DFT results

Compound	Space group	Case	Functional	Remark	Result
MgTe₃Zn₂	Cmc2₁, orthorhombic	neutral magnesium vacancy (VMg), 24-atom cell	RS-DDH	-	calculated widest gap near the Fermi level 1.751 eV; calculated gap between filled and empty levels 0.000 eV
Ti5PtZn2	I4/mmm	(100) surface, 9.5 Å film	HISS	doubtful: it includes the strain energy of another functional's geometry	surface energy 1.94 J/m2
Ta5Cr	C2/m	(100) surface, 9.7 Å film	LDA	-	work function 3.54 eV
Cs₃O₄Re	Imm2, orthorhombic	arsenic substitutional on oxygen (AsO) (5-fold site), 6.25% As	HSE06	doubtful	calculated widest gap near the Fermi level 1.349 eV
Ga₂Te₅	Cmc2₁, orthorhombic	-	PET-OMat-S+D3(BJ) (machine-learned potential)	-	lowest optical phonon at the zone centre (negative if imaginary) 20.48 cm⁻¹
CrI₆TlV	P312, trigonal	(11-20) face, 14.2 Å film	HSE06	doubtful: it includes the strain energy of another functional's geometry	surface energy 0.15 J/m2
CuMgY	P-62m, hexagonal	lutetium substitutional on yttrium (LuY), 11.1% Lu	r2SCAN+SOC	-	density of states within about 0.4 eV of the Fermi level 0.794 states/eV per atom
LuCu2O4	I41/a	Hg substituting for Cu, 1 in 8	BEEF-vdW	-	density of states within about 0.4 eV of the Fermi level 0.346 states/eV per atom; spin polarisation near the Fermi level 27.97 %; net spin moment of the cell 2.845 μB; largest spin moment on one atom 0.324 μB
Ca₂In₃Pt₂Sn	Cm, monoclinic	zirconium substitutional on calcium (ZrCa) (next to 8 In, 3 Pt and 2 Sn), 1 in 8	HSE06	-	density of states within about 0.4 eV of the Fermi level 0.304 states/eV per atom
Ag₃Se₄V	P-43m, cubic	-	r²SCAN	-	calculated band gap 0.75 eV
BaCrS3	P63/mmc	(10-10) surface, 22.8 Å film	r²SCAN	-	work function 4.31 eV
CeRuSn	C2/m, monoclinic	(001) face, 4.8 Å film	r2SCAN+SOC	doubtful: it includes the strain energy of another functional's geometry	surface energy 1.17 J/m2
CP₃Se₃Y₈	R-3m, rhombohedral	zirconium substitutional on yttrium (ZrY) (6-fold site), 1 in 16	r²SCAN	-	density of states within about 0.4 eV of the Fermi level 0.458 states/eV per atom
Al₃Ga₄InSb₈	R3m, rhombohedral	lead substitutional on gallium (PbGa) (site 4 of 4), 1 in 16	LDA	-	calculated gap between filled and empty levels 0.000 eV
C₆Nb₃Ta₂Ti₃	Pm, monoclinic	-	HSE06	-	calculated band gap 0.00 eV
CaCuNiSi₂	I-4m2, tetragonal	neutral calcium vacancy (VCa), 25-atom cell, from the pure elements	MS-B86bl	doubtful: it includes the strain energy of another functional's geometry	formation energy 3.53 eV
In₃Mg₂Pd₂	C2/m, monoclinic	(100) face, 13.7 Å film	PBEsol	-	calculated band gap 0.00 eV
AlCrIn₂O₆	R3, rhombohedral	-	vdW-DF2	-	largest spin moment on one atom 2.749 μB
Y3Ru2Al9	Immm	neutral Al-on-Y antisite (17-fold site), 28-atom cell	HSE06	doubtful: the average over energy may be far from the value at the Fermi level itself, and can even change the other way	density of states within about 0.4 eV of the Fermi level 0.304 states/eV per atom
Pu2SbP	P4/mmm	-	MGGAC	-	net magnetic moment 2.49 μB/atom
Ag₂CuFrSe₂	C2/m, monoclinic	-	r²SCAN	-	lattice constant a 9.567 Å; lattice constant b 5.975 Å; lattice constant c 7.073 Å
AlSnS2	R-3m	neutral S-on-Al antisite, 28-atom cell	r²SCAN	-	mean outward shift of the defect site's first shell of neighbours -0.010 Å; largest shift of a host atom 0.058 Å
Hf₂PtS₄Se₂	P3m1, trigonal	arsenic substitutional on selenium (AsSe) (next to 3 Hf), 25% As	r2SCAN+D3(BJ)	-	lattice constant a 3.618 Å; lattice constant c 17.44 Å; mean distance from the doped site to its 3 nearest neighbours 2.775 Å; change in volume per atom -0.793 %
AlLaPtSi₂	I4mm, tetragonal	(100) face, 8.7 Å film	BEEF-vdW	doubtful: it includes the strain energy of another functional's geometry	surface energy 1.06 J/m2